compound; space group; system; method; density of states N(E) averaged over approximately EF ± 0.2 eV [states/eV per atom]
tetragonal GaCuBTe4; I-4; -3% uniaxial strain along [001]; PBEsol; 0.415